DFT results

Task: estimate the r²SCAN result for ilmenite-type PbCaO3.
Answer: calculated VBM–CBM gap 1.98 eV

Task: estimate the LAK result for the molybdenum arsenide MoAs2 (C2/m) (initial symmetry C2/m).
Answer: near-Fermi-level density of states (DOS, window half-width ≈ 0.2 eV) 0.296 states/eV per atom

Task: estimate the vdW-DF2 result for intermetallic Ta10CoRh (I4/mmm).
Answer: near-Fermi-level density of states (DOS, window half-width ≈ 0.4 eV) 1.020 states/eV per atom and maximum zone-centre vibrational frequency of the computational cell 172.4 cm^-1

Q: What does HSE give for Hf6MoWCo4 (I4/mmm)?
A: The volume is 16.5 Å^3/atom.

Q: What does r2SCAN+rVV10 give for intermetallic Zr6Ti4MgAg (I4/mmm)?
A: The volume is 20.3 Å^3/atom.

Task: estimate the GGA-PBEsol result for the barium oxide BaO (F-43m).
Answer: calculated VBM–CBM gap 2.27 eV
In the lab, BaO (rocksalt, Fm-3m) shows a band gap of 4.0 eV.

Task: estimate the MN15-L result for the mercury phosphide HgP2 (Pna21).
Answer: directionally averaged hole effective mass (harmonic mean) 0.445 m_e

Task: estimate the PBEsol+DMFT result for the molybdenum nitride MoN2 (P63/mmc) (uniaxially strained by +1.6% along [1-100]).
Answer: calculated VBM–CBM gap 1.15 eV